Simulation summary

B1 KBr, under 3 GPa by PET-OMAD-S (machine-learned potential) => bulk modulus 30 GPa; vs lab value: KBr (Fm-3m) at ambient pressure: bulk modulus 15 GPa
CaCuN (space group P63/mmc) by DFT-PBEsol => bulk modulus 109 GPa
HfNbC2 (space group P4/mmm) by PET-OMAD-S (machine-learned potential) => bulk modulus 254 GPa
rock-salt LiCl (space group Fm-3m) by DFT-PBE => bulk modulus 32 GPa; vs lab value: bulk modulus 29.8 GPa